Calculated properties

Task: estimate the DFT (PBEsol) result for Fe2OSe3Zn2 (space group No. 21).
Answer: polycrystalline P-wave velocity 4.141 km s⁻¹, polycrystalline transverse sound velocity 1.830 km s⁻¹ and ΘD (elastic) 234.5 K

Task: estimate the HISS result for Li3CeBi2 (space group P-3m1) (+0.75% biaxial strain in the (10-10) plane).
Answer: theoretical VBM–CBM gap 0.42 eV

Q: What does HSE03 give for Nb3Se (space group No. 223) (remark: without LO-TO splitting)?
A: The maximum zone-center phonon frequency (no LO-TO splitting) is 292 1/cm.

Task: estimate the MS-B86bl result for CrB-type niobium monoboride.
Answer: electronic DOS in a window of about ±0.2 eV centered on the Fermi energy 0.234 states/eV per atom and mean carrier speed at the Fermi energy 6.003 10⁵ m/s

Task: estimate the r2SCAN meta-GGA result for chalcopyrite copper gallium diselenide (space group No. 122) (+1.5% biaxial strain in the (110) plane).
Answer: lowest zone-center optical phonon frequency (negative if imaginary) 66.07 1/cm

Task: estimate the PET-OMat-S (machine-learned potential) result for Mo2GaC MAX phase (space group P63/mmc) (remark: without LO-TO splitting).
Answer: maximum zone-center phonon frequency (no LO-TO splitting) 577 1/cm

Q: What does RS-DDH give for YHBrI (space group P63mc) (-2% uniaxial strain along [0001])?
A: The theoretical VBM–CBM gap is 4.54 eV.

Task: estimate the HSE06 hybrid DFT result for Mg2Cd3S5 (space group R3m) (at 2 GPa).
Answer: theoretical VBM–CBM gap 2.80 eV